Computed values

Formula  Symmetry  Method  Result
Pb5C4Ge  Cm  HSE06  volume 21 Å³ per atom
IrSiS  P21/c  r²SCAN  density 8.761 g/cm³; mean distance to the nearest neighbour 2.285 Å; lattice constant a 5.861 Å; lattice constant b 5.897 Å; lattice constant c 5.954 Å; β of the conventional cell 111.6 °